Crystal; Symmetry; Theory; Formation energy [eV/atom]
SnLiTeI; Pmm2, orthorhombic; r2SCAN+rVV10; -0.78
Ba₂LiNaSb₂; Pmma, orthorhombic; r2SCAN+rVV10; -1.08
silver aluminum sulfide (AgAlS₂); P3m1, trigonal; r2SCAN+rVV10; -0.85
Ti₁₆SrBa₁₅O₄₈; Imm2, orthorhombic; r2SCAN+rVV10; -3.49